First-principles data

| Compound | System | Theory | Remark | Result |
|---|---|---|---|---|
| Cl-terminated Si(001)-(2×1) under +3.0% in-plane strain | reaction H2(g) + Cl* → H* + HCl(g) (exchange with a surface group; the two bonds swap partners) at a surface Si atom, 2.51 nm² cell | r2SCAN+rVV10 | not checked against measurements | E_ads before reaction (negative = bound) -0.03 eV; reaction energy with both reactants and products at infinite separation 0.79 eV; ΔE_rxn from the separated reactants to the adsorbed products, prior to desorption 0.65 eV; desorption energy E_des (gaseous product) 0.14 eV |
| the reaction CHCHO* → HCO* + CH* on Ru(0001) | - | RPBE//rev-vdW-DF2 | - | activation energy from the adsorbed reactant 0.52 eV |